Task: estimate the PET-MAD-S 1.6 (machine-learned potential) result for indium aluminum gallium nitride (InAlGaN3) (No. 25) (1 + 1 superlattice).
Answer: polycrystalline shear modulus in the Voigt-Reuss-Hill approximation 96.23 GPa and E_Hill 244.7 GPa

Q: What does GGA-PBEsol give for a two-dimensional crystal of MoSTe?
A: The theoretical E_gap is 1.2 eV.

Q: What does r2SCAN+rVV10 give for NbWSeSTe2 (No. 156) (1 + 1 superlattice) (remark: doubtful: it includes the strain energy of another functional's geometry)?
A: The ΔH_f is -0.6 eV/atom.

Task: estimate the GGA-PBE result for BaCaZrNbO6 (No. 38) (2 + 2 superlattice).
Answer: volume 14 Å^3/atom

Q: What does DFT-LDA give for a two-dimensional crystal of NiBr2 (nickel dibromide) (two layers, parallel, Br over Ni)?
A: The VBM depth below vacuum is 6.0 eV.

Task: estimate the PBE0@PBE result for indium gallium phosphide (InGa2P3) (No. 156).
Answer: theoretical E_gap 2.5 eV

Q: What does r2SCAN meta-GGA give for magnesium copper tin antimonide (Mg2Cu2SnSb) (No. 115) (1 + 1 superlattice)?
A: The ΔH_f is -0.3 eV/atom.

Task: estimate the GGA-PBE result for TiCo2Al (P4/mmm).
Answer: length of lattice vector a 2.942 Å, lattice parameter c 5.772 Å, D_calc 6.405 g/cm^3, avg. NN distance r_NN 2.531 Å and mean interatomic distance between titanium and its 8 nearest neighbouring atoms 2.529 Å

Task: estimate the MACE-MPA-0 (machine-learned potential) result for aluminum indium gallium phosphide (AlInGa4P6) (No. 156) (1 + 1 superlattice).
Answer: elastic constant C44 34.92 GPa

Q: What does r2SCAN meta-GGA give for a two-dimensional crystal of InGaSSe (two layers, turned 180°, Se over In) (remark: doubtful)?
A: The VBM depth below vacuum is 6.5 eV.

Q: What does AM05 give for Co (cobalt) (No. 225)?
A: The net magnetization is 1.7 μ_B/atom.
Experimentally, it has a saturation moment per atom of 1.7 μB (fcc, bulk phase value).

Q: What does r2SCAN meta-GGA give for lithium tantalum niobium oxide (Li2TaNbO6) (No. 146) (remark: doubtful: it includes the strain energy of another functional's geometry)?
A: The ΔH_f is -2.8 eV/atom.

Q: What does DFT-LDA give for Sb3AlAs2P2 (No. 25) (1 + 1 superlattice)?
A: The density of states N(E) averaged over approximately E_F ± 0.4 eV is 0.231 states/eV per atom.

Task: estimate the GGA-PBEsol result for indium manganese oxide (InMnO3) (No. 194) (remark: not the ground state).
Answer: ΔH_f -1.6 eV/atom

Q: What does SCAN give for a two-dimensional crystal of GaS (gallium(II) sulfide)?
A: The electron affinity is 3.7 eV.

Q: What does PW91 give for a sheet of SnBiSbTe4 (two layers, turned 180°, Te over a deeper Te)?
A: The theoretical minimum direct energy gap is 0.522 eV.